{"compound": "thermal ALD of ruthenium on (0001)-oriented ruthenium by sequential exposure to Ru(dmpd)2 and N2O", "system": "doses: 10 Pa for 2 s then 100 Pa for 10 s, with 5 s purges, dmpd: 2,4-dimethylpentadienyl", "method": "a mean-field microkinetic model on rev-vdW-DF2 (worse than guessing on published processes)", "remark": "this model missed its lab check; the model has no sink for the precursor's carbon, so any that stays limits growth; self-limited growth", "net GPC (Ru, 400 °C) [atoms/nm²]": 1.6}